Calculated properties

Zr-Nb-Pt compound ZrNb2Pt (Ama2)
functional: LDA
remark: doubtful: it includes the strain energy of another functional's geometry
ΔE_mix vs. Pm-3n Nb3Pt and Pm-3n Zr3Pt: -9.002 meV atom⁻¹

Zr5NbPt2 (P-4m2)
functional: r²SCAN-L
remark: doubtful
ΔE_mix vs. Pm-3n Nb3Pt and Pm-3n Zr3Pt: -2.347 meV atom⁻¹